First-principles data

We ran DFT (r2SCAN) on Ba1 S16 Ta12 [Cm] and found that its mean Bader basin volume (Ba) is 28.6 Å³, its mean Bader basin volume (Ta) is 13.4 Å³ and its mean Bader basin volume (S) is 21.6 Å³.

When Co4 Rh1 Sc5 [P4/mmm] is calculated with DFT (r2SCAN), the mean Bader basin volume (Sc) is 10.6 Å³, the mean Bader basin volume (Co) is 20.2 Å³ and the mean Bader basin volume (Rh) is 23.1 Å³.